Computed values

* VAlCa2O6 (space group Cc), ion: H, by: interstitial, directions: 3: a learned potential (on structures that it relaxed and DFT didn't) migration barrier for interstitial H in all three directions, by a learned potential 0.50 eV